When an O atom (neighbours Ga at 1.81 Å (which has 3 O), Zn at 1.89 Å (4 O), Zn at 1.97 Å (5 O); 2.59 Å from the defect) at an O vacancy (charge +1; the missing O was bonded to 1 In, 1 Ga and 1 Zn; nearest metals Ga at 1.9 Å, In at 2.1 Å, Zn at 2.7 Å, Zn at 2.8 Å and Zn at 3.4 Å) in amorphous InGaZnO4 of low density (5.53 g/cm³) is calculated with r2SCAN meta-GGA (remark: not checked against measurements; a learned potential made the glass; it may ionize in a larger cell; this form is never the stable one in HSE06), the A_iso(¹⁷O) is -66.3 MHz, the ¹⁷O hyperfine tensor eigenvalue closest to zero is -56.0 MHz, the ¹⁷O HFC tensor principal value of intermediate magnitude is -56.3 MHz and the principal ¹⁷O hyperfine coupling constant of largest magnitude is -86.5 MHz.
We ran HSE06 on r²SCAN geometries on an O atom (neighbours Ga at 1.85 Å (which has 4 O), Ga at 1.86 Å (4 O), Zn at 1.99 Å (4 O); 2.59 Å from the defect) at an O vacancy (charge +1; the missing O was bonded to 2 In and 2 Zn; nearest metals Zn at 1.9 Å, Zn at 2.0 Å, In at 2.4 Å, In at 2.5 Å and Ga at 3.3 Å) in a-In–Ga–Zn–O with cation ratio In:Ga:Zn = 2:1:1 (remark: not checked against measurements; a learned potential made the glass; it may ionize in a larger cell; this form is never the stable one in HSE06) and found that its A_iso(¹⁷O) is -30.6 MHz, its ¹⁷O hyperfine tensor eigenvalue closest to zero is -26.3 MHz, its ¹⁷O HFC tensor principal value of intermediate magnitude is -26.4 MHz and its principal ¹⁷O hyperfine coupling constant of largest magnitude is -39.1 MHz.
When an O atom (neighbours Zn at 1.88 Å (which has 3 O), Zn at 2.01 Å (5 O), Zn at 2.12 Å (4 O), In at 2.16 Å (5 O); 2.63 Å from the defect) at interstitial H (charge 0; as H on metal; nearest metals Zn at 1.7 Å, In at 2.2 Å, Zn at 2.3 Å, Zn at 2.7 Å and In at 3.2 Å) in amorphous In-Zn oxide (In:Zn = 1:2) is calculated with HSE06 on r²SCAN geometries (remark: a learned potential made the glass; the structure isn't a minimum in HSE06; this form is never the stable one in HSE06), the A_iso(¹⁷O) is -11.2 MHz, the ¹⁷O hyperfine tensor eigenvalue closest to zero is 8.9 MHz, the ¹⁷O HFC tensor principal value of intermediate magnitude is 9.4 MHz and the principal ¹⁷O hyperfine coupling constant of largest magnitude is -51.9 MHz.
We ran HSE06 on r²SCAN geometries on an O atom (neighbours In at 2.10 Å (which has 6 O), In at 2.12 Å (4 O), In at 2.18 Å (6 O); 3.3 Å from the defect) at an O vacancy (charge +1; the missing O was bonded to 2 In and 2 Zn; nearest metals Zn at 1.9 Å, In at 2.0 Å, In at 2.1 Å, Zn at 2.3 Å and Zn at 3.1 Å) in amorphous In-Zn oxide (In:Zn = 1:1) (remark: not checked against measurements; a learned potential made the glass; it may ionize in a larger cell; this form is never the stable one in HSE06) and found that its A_iso(¹⁷O) is -35.9 MHz, its ¹⁷O hyperfine tensor eigenvalue closest to zero is -25.8 MHz, its ¹⁷O HFC tensor principal value of intermediate magnitude is -26.0 MHz and its principal ¹⁷O hyperfine coupling constant of largest magnitude is -56.0 MHz.
We ran r2SCAN meta-GGA on an O atom (neighbours Ga at 1.78 Å (which has 4 O), Ga at 1.78 Å (3 O); 3.3 Å from the defect) at an O vacancy (charge +1; the missing O was bonded to 4 Ga; nearest metals Ga at 1.7 Å, Ga at 2.1 Å, Ga at 2.2 Å, Ga at 2.3 Å and Ga at 3.3 Å) in am-Ga2O3 (remark: not checked against measurements; a learned potential made the glass; this form is never the stable one in HSE06) and found that its A_iso(¹⁷O) is -28.0 MHz, its ¹⁷O hyperfine tensor eigenvalue closest to zero is -16.4 MHz, its ¹⁷O HFC tensor principal value of intermediate magnitude is -17.3 MHz and its principal ¹⁷O hyperfine coupling constant of largest magnitude is -50.3 MHz.
We ran HSE06 on r²SCAN geometries on an O atom (neighbours Zn at 2.01 Å (which has 4 O), Zn at 2.02 Å (4 O), In at 2.06 Å (4 O), Zn at 2.07 Å (4 O); 2.97 Å from the defect) at an O vacancy (charge +1; the missing O was bonded to 2 In and 2 Zn; nearest metals Zn at 2.0 Å, In at 2.3 Å, Zn at 2.5 Å, In at 2.9 Å and Zn at 3.3 Å) in amorphous In-Zn oxide (In:Zn = 1:5) (remark: not checked against measurements; a learned potential made the glass; it may ionize in a larger cell; this form is never the stable one in HSE06) and found that its A_iso(¹⁷O) is -96.0 MHz, its ¹⁷O hyperfine tensor eigenvalue closest to zero is -83.0 MHz, its ¹⁷O HFC tensor principal value of intermediate magnitude is -83.0 MHz and its principal ¹⁷O hyperfine coupling constant of largest magnitude is -122 MHz.
When an O atom (neighbours Ga at 1.81 Å (which has 3 O), Zn at 2.00 Å (5 O), Ga at 2.06 Å (5 O); 3.2 Å from the defect) at an O vacancy holding one H (charge 0; as H on metal; the missing O was bonded to 3 Ga; nearest metals Ga at 1.8 Å, Ga at 2.0 Å, Ga at 2.3 Å, In at 2.9 Å and Zn at 3.1 Å) in a-In–Ga–Zn–O with cation ratio In:Ga:Zn = 1:4:1 is calculated with r2SCAN meta-GGA (remark: not checked against measurements; a learned potential made the glass; the structure isn't a minimum in HSE06; this form is never the stable one in HSE06), the A_iso(¹⁷O) is -56.2 MHz, the ¹⁷O hyperfine tensor eigenvalue closest to zero is -37.5 MHz, the ¹⁷O HFC tensor principal value of intermediate magnitude is -37.7 MHz and the principal ¹⁷O hyperfine coupling constant of largest magnitude is -93.4 MHz.
When an O atom (neighbours In at 2.09 Å (which has 3 O), In at 2.20 Å (5 O), In at 2.27 Å (6 O), In at 2.31 Å (6 O); 3.32 Å from the defect) at an O vacancy (charge +1; the missing O was bonded to 3 In; nearest metals In at 1.7 Å, In at 2.1 Å, In at 2.7 Å, In at 3.0 Å and In at 3.5 Å) in a-In–Ga–Zn–O with cation ratio In:Ga:Zn = 10:1:1 is calculated with HSE06 on r²SCAN geometries (remark: not checked against measurements; a learned potential made the glass; the structure isn't a minimum in HSE06; this form is never the stable one in HSE06), the A_iso(¹⁷O) is -35.6 MHz, the ¹⁷O hyperfine tensor eigenvalue closest to zero is -23.8 MHz, the ¹⁷O HFC tensor principal value of intermediate magnitude is -24.1 MHz and the principal ¹⁷O hyperfine coupling constant of largest magnitude is -58.9 MHz.
When an O atom (neighbours Ga at 1.83 Å (which has 5 O), Ga at 1.83 Å (3 O), Zn at 1.97 Å (3 O); 2.46 Å from the defect) at an O vacancy holding two H (charge +1; as two H on metals; the missing O was bonded to 2 Ga and 1 Zn; nearest metals Zn at 1.8 Å, Ga at 1.9 Å, Ga at 2.2 Å, Ga at 3.0 Å and Ga at 3.3 Å) in a-Ga-Zn-O (cation ratio Ga:Zn = 2:1) is calculated with LAK on r²SCAN geometries (remark: a learned potential made the glass; the structure isn't a minimum in HSE06; this form is never the stable one in HSE06), the A_iso(¹⁷O) is -29.2 MHz, the ¹⁷O hyperfine tensor eigenvalue closest to zero is -20.4 MHz, the ¹⁷O HFC tensor principal value of intermediate magnitude is -20.8 MHz and the principal ¹⁷O hyperfine coupling constant of largest magnitude is -46.4 MHz.
When an O atom (neighbours Zn at 1.91 Å (which has 4 O), Zn at 1.97 Å (4 O), In at 2.15 Å (5 O), In at 2.36 Å (6 O); 2.5 Å from the defect) at an O vacancy holding one H (charge 0; as H on metal; the missing O was bonded to 1 In, 1 Ga and 2 Zn; nearest metals In at 1.7 Å, In at 2.2 Å, In at 2.3 Å, Zn at 2.9 Å and Ga at 3.4 Å) in amorphous In-Ga-Zn oxide (In:Ga:Zn = 4:2:3) is calculated with LAK on r²SCAN geometries (remark: not checked against measurements; a learned potential made the glass; this form is never the stable one in HSE06), the A_iso(¹⁷O) is -25.0 MHz, the ¹⁷O hyperfine tensor eigenvalue closest to zero is -17.2 MHz, the ¹⁷O HFC tensor principal value of intermediate magnitude is -17.3 MHz and the principal ¹⁷O hyperfine coupling constant of largest magnitude is -40.7 MHz.
When an O atom (neighbours Zn at 1.95 Å (which has 4 O), Zn at 1.98 Å (4 O), Zn at 2.02 Å (4 O), In at 2.27 Å (4 O); 2.96 Å from the defect) at an O vacancy (charge +1; the missing O was bonded to 2 In and 1 Zn; nearest metals Zn at 1.8 Å, In at 2.2 Å, In at 2.3 Å, Zn at 3.2 Å and Zn at 3.3 Å) in a-In-Zn-O (cation ratio In:Zn = 1:3) is calculated with LAK on r²SCAN geometries (remark: not checked against measurements; a learned potential made the glass; it may ionize in a larger cell; this form is never the stable one in HSE06), the A_iso(¹⁷O) is -64.9 MHz, the ¹⁷O hyperfine tensor eigenvalue closest to zero is -53.6 MHz, the ¹⁷O HFC tensor principal value of intermediate magnitude is -54.1 MHz and the principal ¹⁷O hyperfine coupling constant of largest magnitude is -87.1 MHz.
We ran r2SCAN meta-GGA on an O atom (neighbours Ga at 1.89 Å (which has 4 O), Ga at 1.95 Å (3 O), In at 2.16 Å (5 O), In at 2.28 Å (7 O); 3.01 Å from the defect) at an O vacancy holding one H (charge 0; as H on metal; the missing O was bonded to 2 Ga; nearest metals Ga at 1.6 Å, Ga at 1.9 Å, Ga at 2.6 Å, In at 3.2 Å and Ga at 3.5 Å) in a-In-Ga-O (cation ratio In:Ga = 1:2) (remark: not checked against measurements; a learned potential made the glass; it may ionize in a larger cell; this form is never the stable one in HSE06) and found that its A_iso(¹⁷O) is -68.3 MHz, its ¹⁷O hyperfine tensor eigenvalue closest to zero is -61.9 MHz, its ¹⁷O HFC tensor principal value of intermediate magnitude is -62.1 MHz and its principal ¹⁷O hyperfine coupling constant of largest magnitude is -81.0 MHz.
We ran HSE06 on r²SCAN geometries on an O atom (neighbours Ga at 1.89 Å (which has 3 O), Zn at 1.99 Å (4 O), Zn at 1.99 Å (4 O), Zn at 2.11 Å (4 O); 3.16 Å from the defect) at an O vacancy holding one H (charge 0; as H on metal; the missing O was bonded to 2 Ga and 1 Zn; nearest metals Ga at 1.9 Å, Ga at 1.9 Å, Zn at 2.0 Å, Ga at 3.6 Å and Ga at 3.6 Å) in a-Ga-Zn-O (cation ratio Ga:Zn = 1:1) (remark: not checked against measurements; a learned potential made the glass; it may ionize in a larger cell; this form is never the stable one in HSE06) and found that its A_iso(¹⁷O) is -82.1 MHz, its ¹⁷O hyperfine tensor eigenvalue closest to zero is -73.2 MHz, its ¹⁷O HFC tensor principal value of intermediate magnitude is -73.6 MHz and its principal ¹⁷O hyperfine coupling constant of largest magnitude is -99.6 MHz.
We ran LAK on r²SCAN geometries on an O atom (neighbours Ga at 1.87 Å (which has 4 O), Ga at 1.88 Å (3 O), Zn at 2.08 Å (4 O), Zn at 2.23 Å (5 O); 3.48 Å from the defect) at an O vacancy holding one H (charge 0; as H on metal; the missing O was bonded to 3 Ga; nearest metals Ga at 1.7 Å, Ga at 2.2 Å, Ga at 2.4 Å, Ga at 3.1 Å and Zn at 3.5 Å) in amorphous Ga-Zn oxide (Ga:Zn = 5:1) (remark: not checked against measurements; a learned potential made the glass; this form is never the stable one in HSE06) and found that its A_iso(¹⁷O) is -97.0 MHz, its ¹⁷O hyperfine tensor eigenvalue closest to zero is -86.0 MHz, its ¹⁷O HFC tensor principal value of intermediate magnitude is -87.0 MHz and its principal ¹⁷O hyperfine coupling constant of largest magnitude is -119 MHz.
When an O atom (neighbours Ga at 1.84 Å (which has 3 O), In at 2.12 Å (4 O), In at 2.23 Å (6 O); 3.05 Å from the defect) at an O vacancy (charge +1; the missing O was bonded to 2 In, 1 Ga and 1 Zn; nearest metals Ga at 1.8 Å, Zn at 1.9 Å, In at 2.7 Å, In at 2.7 Å and Zn at 3.3 Å) in amorphous In-Ga-Zn oxide (In:Ga:Zn = 2:1:2) is calculated with r2SCAN meta-GGA (remark: not checked against measurements; a learned potential made the glass; this form is never the stable one in HSE06), the A_iso(¹⁷O) is -40.1 MHz, the ¹⁷O hyperfine tensor eigenvalue closest to zero is -28.5 MHz, the ¹⁷O HFC tensor principal value of intermediate magnitude is -28.9 MHz and the principal ¹⁷O hyperfine coupling constant of largest magnitude is -63.1 MHz.
We ran LAK on r²SCAN geometries on an O atom (neighbours In at 2.12 Å (which has 4 O), In at 2.19 Å (5 O), In at 2.27 Å (7 O), In at 2.28 Å (5 O); 2.64 Å from the defect) at an O vacancy (charge +1; the missing O was bonded to 2 In and 1 Ga; nearest metals Ga at 2.0 Å, In at 2.1 Å, In at 2.2 Å, Ga at 3.7 Å and In at 3.7 Å) in amorphous In-Ga oxide (In:Ga = 1:1) (remark: not checked against measurements; a learned potential made the glass; this form is never the stable one in HSE06) and found that its A_iso(¹⁷O) is -76.0 MHz, its ¹⁷O hyperfine tensor eigenvalue closest to zero is -64.0 MHz, its ¹⁷O HFC tensor principal value of intermediate magnitude is -65.0 MHz and its principal ¹⁷O hyperfine coupling constant of largest magnitude is -99.0 MHz.
We ran HSE06 on r²SCAN geometries on an O atom (neighbours Ga at 1.88 Å (which has 4 O), Ga at 1.89 Å (4 O), Ga at 2.30 Å (4 O); 5.26 Å from the defect) at an O vacancy holding one H (charge 0; as H on metal; the missing O was bonded to 1 Ga and 3 Zn; nearest metals Zn at 1.5 Å, Ga at 2.1 Å, Zn at 2.6 Å, Zn at 3.1 Å and Ga at 3.2 Å) in a-In–Ga–Zn–O with cation ratio In:Ga:Zn = 1:3:6 (remark: not checked against measurements; a learned potential made the glass; this form is never the stable one in HSE06) and found that its A_iso(¹⁷O) is -74.0 MHz, its ¹⁷O hyperfine tensor eigenvalue closest to zero is -58.0 MHz, its ¹⁷O HFC tensor principal value of intermediate magnitude is -58.0 MHz and its principal ¹⁷O hyperfine coupling constant of largest magnitude is -107 MHz.
When an O atom (neighbours Ga at 1.81 Å (which has 3 O), In at 2.09 Å (6 O), In at 2.09 Å (5 O); 2.91 Å from the defect) at an O vacancy (charge +1; the missing O was bonded to 1 In, 1 Ga and 1 Zn; nearest metals Ga at 1.9 Å, In at 2.1 Å, Zn at 2.1 Å, Zn at 3.4 Å and Ga at 3.5 Å) in a-In–Ga–Zn–O with cation ratio In:Ga:Zn = 1:2:1 is calculated with HSE06 on r²SCAN geometries (remark: not checked against measurements; a learned potential made the glass; this form is never the stable one in HSE06), the A_iso(¹⁷O) is -28.4 MHz, the ¹⁷O hyperfine tensor eigenvalue closest to zero is -21.3 MHz, the ¹⁷O HFC tensor principal value of intermediate magnitude is -21.5 MHz and the principal ¹⁷O hyperfine coupling constant of largest magnitude is -42.3 MHz.
We ran r2SCAN meta-GGA on an O atom (neighbours In at 2.06 Å (which has 6 O), In at 2.09 Å (4 O), In at 2.12 Å (6 O); 3.33 Å from the defect) at an O vacancy holding one H (charge 0; as H on metal; the missing O was bonded to 2 In and 2 Ga; nearest metals In at 1.7 Å, Zn at 1.8 Å, Ga at 2.2 Å, Ga at 3.2 Å and Ga at 3.6 Å) in a-In–Ga–Zn–O with cation ratio In:Ga:Zn = 2:3:1 (remark: not checked against measurements; a learned potential made the glass; it may ionize in a larger cell; this form is never the stable one in HSE06) and found that its A_iso(¹⁷O) is -55.0 MHz, its ¹⁷O hyperfine tensor eigenvalue closest to zero is -45.0 MHz, its ¹⁷O HFC tensor principal value of intermediate magnitude is -45.2 MHz and its principal ¹⁷O hyperfine coupling constant of largest magnitude is -74.8 MHz.
We ran r2SCAN meta-GGA on an O atom (neighbours Ga at 1.87 Å (which has 4 O), Zn at 2.13 Å (4 O), In at 2.20 Å (5 O), In at 2.26 Å (4 O); 2.77 Å from the defect) at an O vacancy (charge +1; the missing O was bonded to 2 In and 1 Zn; nearest metals In at 2.1 Å, In at 2.3 Å, Zn at 2.3 Å, In at 3.0 Å and In at 3.2 Å) in a-In–Ga–Zn–O with cation ratio In:Ga:Zn = 2:1:3 (remark: not checked against measurements; a learned potential made the glass; this form is never the stable one in HSE06) and found that its A_iso(¹⁷O) is -59.1 MHz, its ¹⁷O hyperfine tensor eigenvalue closest to zero is -49.1 MHz, its ¹⁷O HFC tensor principal value of intermediate magnitude is -49.2 MHz and its principal ¹⁷O hyperfine coupling constant of largest magnitude is -78.9 MHz.
When an O atom (neighbours In at 2.16 Å (which has 5 O), In at 2.19 Å (5 O), In at 2.19 Å (3 O), In at 2.29 Å (5 O); 3.61 Å from the defect) at an O vacancy holding one H (charge 0; as H on metal; the missing O was bonded to 3 In; nearest metals In at 2.1 Å, In at 2.5 Å, In at 2.5 Å, In at 3.3 Å and In at 3.6 Å) in am-In2O3 is calculated with HSE06 on r²SCAN geometries (remark: not checked against measurements; a learned potential made the glass; it may ionize in a larger cell; this form is never the stable one in HSE06), the A_iso(¹⁷O) is -60.5 MHz, the ¹⁷O hyperfine tensor eigenvalue closest to zero is -51.9 MHz, the ¹⁷O HFC tensor principal value of intermediate magnitude is -52.1 MHz and the principal ¹⁷O hyperfine coupling constant of largest magnitude is -77.6 MHz.
We ran HSE06 on r²SCAN geometries on an O atom (neighbours Ga at 1.90 Å (which has 3 O), Ga at 1.93 Å (4 O), Zn at 2.11 Å (4 O), Ga at 2.21 Å (5 O); 2.8 Å from the defect) at an O vacancy (charge +1; the missing O was bonded to 1 Ga and 3 Zn; nearest metals Zn at 1.4 Å, Ga at 1.6 Å, Ga at 3.2 Å, Zn at 3.2 Å and Ga at 3.6 Å) in amorphous In-Ga-Zn oxide (In:Ga:Zn = 1:3:2) (remark: not checked against measurements; a learned potential made the glass; this form is never the stable one in HSE06) and found that its A_iso(¹⁷O) is -36.7 MHz, its ¹⁷O hyperfine tensor eigenvalue closest to zero is -26.8 MHz, its ¹⁷O HFC tensor principal value of intermediate magnitude is -26.9 MHz and its principal ¹⁷O hyperfine coupling constant of largest magnitude is -56.3 MHz.
When an O atom (neighbours Zn at 1.96 Å (which has 4 O), In at 2.10 Å (4 O), In at 2.16 Å (6 O), Ga at 2.19 Å (5 O); 3.34 Å from the defect) at an O vacancy (charge +1; the missing O was bonded to 1 In and 3 Zn; nearest metals Zn at 1.8 Å, In at 2.0 Å, Zn at 2.5 Å, Zn at 2.8 Å and Zn at 3.7 Å) in amorphous In-Ga-Zn oxide (In:Ga:Zn = 5:1:6) is calculated with r2SCAN meta-GGA (remark: not checked against measurements; a learned potential made the glass; it may ionize in a larger cell; this form is never the stable one in HSE06), the A_iso(¹⁷O) is -57.0 MHz, the ¹⁷O hyperfine tensor eigenvalue closest to zero is -38.0 MHz, the ¹⁷O HFC tensor principal value of intermediate magnitude is -38.0 MHz and the principal ¹⁷O hyperfine coupling constant of largest magnitude is -96.0 MHz.
We ran LAK on r²SCAN geometries on an O atom (neighbours Ga at 1.87 Å (which has 4 O), In at 2.06 Å (5 O), In at 2.18 Å (4 O); 2.77 Å from the defect) at an O vacancy (charge +1; the missing O was bonded to 3 In and 1 Zn; nearest metals In at 2.0 Å, Zn at 2.0 Å, In at 2.4 Å, In at 2.8 Å and Zn at 3.7 Å) in a-In–Ga–Zn–O with cation ratio In:Ga:Zn = 1:1:2 (remark: not checked against measurements; a learned potential made the glass; this form is never the stable one in HSE06) and found that its A_iso(¹⁷O) is -106 MHz, its ¹⁷O hyperfine tensor eigenvalue closest to zero is -95.0 MHz, its ¹⁷O HFC tensor principal value of intermediate magnitude is -95.0 MHz and its principal ¹⁷O hyperfine coupling constant of largest magnitude is -129 MHz.
When an O atom (neighbours Ga at 1.87 Å (which has 4 O), Zn at 1.97 Å (3 O), Zn at 2.02 Å (4 O), Zn at 2.10 Å (5 O); 2.85 Å from the defect) at an O vacancy (charge +1; the missing O was bonded to 1 In and 3 Zn; nearest metals Zn at 1.7 Å, Zn at 1.9 Å, In at 2.1 Å, Zn at 2.5 Å and Ga at 3.6 Å) in a-In–Ga–Zn–O with cation ratio In:Ga:Zn = 1:1:4 is calculated with HSE06 on r²SCAN geometries (remark: not checked against measurements; a learned potential made the glass; it may ionize in a larger cell; this form is never the stable one in HSE06), the A_iso(¹⁷O) is -44.7 MHz, the ¹⁷O hyperfine tensor eigenvalue closest to zero is -36.8 MHz, the ¹⁷O HFC tensor principal value of intermediate magnitude is -37.0 MHz and the principal ¹⁷O hyperfine coupling constant of largest magnitude is -60.4 MHz.
When an O atom (neighbours Ga at 1.86 Å (which has 3 O), Ga at 2.08 Å (6 O), In at 2.16 Å (4 O), In at 2.32 Å (6 O); 3.22 Å from the defect) at an O vacancy holding one H (charge 0; as H on metal; the missing O was bonded to 1 In, 2 Ga and 1 Zn; nearest metals In at 1.8 Å, Ga at 2.0 Å, Zn at 2.2 Å, Ga at 2.5 Å and Ga at 3.5 Å) in a-In–Ga–Zn–O with cation ratio In:Ga:Zn = 3:2:1 is calculated with r2SCAN meta-GGA (remark: not checked against measurements; a learned potential made the glass; it may ionize in a larger cell; this form is never the stable one in HSE06), the A_iso(¹⁷O) is -48.1 MHz, the ¹⁷O hyperfine tensor eigenvalue closest to zero is -37.3 MHz, the ¹⁷O HFC tensor principal value of intermediate magnitude is -37.7 MHz and the principal ¹⁷O hyperfine coupling constant of largest magnitude is -69.3 MHz.
We ran HSE06 on r²SCAN geometries on an O atom (neighbours In at 2.06 Å (which has 5 O), In at 2.07 Å (5 O), In at 2.14 Å (5 O); 1.8 Å from the defect) at an O vacancy holding one H (charge 0; as H on metal; the missing O was bonded to 4 In; nearest metals In at 1.9 Å, In at 2.0 Å, In at 2.4 Å, In at 3.8 Å and In at 3.8 Å) in a-In-Ga-O (cation ratio In:Ga = 3:1) (remark: not checked against measurements; a learned potential made the glass; it may ionize in a larger cell; this form is never the stable one in HSE06) and found that its A_iso(¹⁷O) is -52.7 MHz, its ¹⁷O hyperfine tensor eigenvalue closest to zero is -46.3 MHz, its ¹⁷O HFC tensor principal value of intermediate magnitude is -46.8 MHz and its principal ¹⁷O hyperfine coupling constant of largest magnitude is -65.0 MHz.
We ran HSE06 on r²SCAN geometries on an O atom (neighbours Ga at 1.85 Å (which has 2 O), Ga at 1.88 Å (5 O), Ga at 1.93 Å (5 O); 3.0 Å from the defect) at an O vacancy holding one H (charge 0; as H on metal; the missing O was bonded to 3 Ga; nearest metals Ga at 1.8 Å, Ga at 2.1 Å, Ga at 2.3 Å, Ga at 3.2 Å and Ga at 3.3 Å) in a-In-Ga-O (cation ratio In:Ga = 1:5) (remark: not checked against measurements; a learned potential made the glass; it may ionize in a larger cell; this form is never the stable one in HSE06) and found that its A_iso(¹⁷O) is -68.6 MHz, its ¹⁷O hyperfine tensor eigenvalue closest to zero is -58.0 MHz, its ¹⁷O HFC tensor principal value of intermediate magnitude is -58.6 MHz and its principal ¹⁷O hyperfine coupling constant of largest magnitude is -89.1 MHz.
When an O atom (neighbours Zn at 2.12 Å (which has 5 O), In at 2.14 Å (6 O), In at 2.23 Å (4 O), In at 2.25 Å (6 O); 3.32 Å from the defect) at an O vacancy (charge +1; the missing O was bonded to 2 In, 1 Ga and 1 Zn; nearest metals In at 1.7 Å, In at 1.9 Å, Ga at 2.2 Å, Zn at 3.0 Å and Ga at 3.4 Å) in a-In–Ga–Zn–O with cation ratio In:Ga:Zn = 3:1:2 is calculated with r2SCAN meta-GGA (remark: not checked against measurements; a learned potential made the glass; it may ionize in a larger cell; this form is never the stable one in HSE06), the A_iso(¹⁷O) is -40.4 MHz, the ¹⁷O hyperfine tensor eigenvalue closest to zero is -31.7 MHz, the ¹⁷O HFC tensor principal value of intermediate magnitude is -32.0 MHz and the principal ¹⁷O hyperfine coupling constant of largest magnitude is -57.7 MHz.
When an O atom (neighbours In at 2.18 Å (which has 5 O), In at 2.21 Å (6 O), In at 2.23 Å (6 O), Zn at 2.30 Å (5 O); 4.8 Å from the defect) at an O vacancy holding one H (charge 0; as H on metal; the missing O was bonded to 3 In and 1 Zn; nearest metals Zn at 1.6 Å, In at 2.1 Å, In at 2.2 Å, In at 3.6 Å and In at 3.6 Å) in amorphous In-Ga-Zn oxide (In:Ga:Zn = 4:1:1) is calculated with HSE06 on r²SCAN geometries (remark: not checked against measurements; a learned potential made the glass; this form is never the stable one in HSE06), the A_iso(¹⁷O) is -52.5 MHz, the ¹⁷O hyperfine tensor eigenvalue closest to zero is -38.0 MHz, the ¹⁷O HFC tensor principal value of intermediate magnitude is -38.9 MHz and the principal ¹⁷O hyperfine coupling constant of largest magnitude is -80.6 MHz.
When an O atom (neighbours Zn at 2.03 Å (which has 4 O), Zn at 2.06 Å (4 O), In at 2.24 Å (5 O), In at 2.26 Å (5 O); 2.94 Å from the defect) at an O vacancy (charge +1; the missing O was bonded to 4 In; nearest metals In at 2.0 Å, In at 2.0 Å, In at 2.3 Å, In at 3.6 Å and In at 3.7 Å) in a-In–Ga–Zn–O with cation ratio In:Ga:Zn = 5:1:3 is calculated with r2SCAN meta-GGA (remark: not checked against measurements; a learned potential made the glass; it may ionize in a larger cell; this form is never the stable one in HSE06), the A_iso(¹⁷O) is -32.9 MHz, the ¹⁷O hyperfine tensor eigenvalue closest to zero is -26.1 MHz, the ¹⁷O HFC tensor principal value of intermediate magnitude is -26.2 MHz and the principal ¹⁷O hyperfine coupling constant of largest magnitude is -46.3 MHz.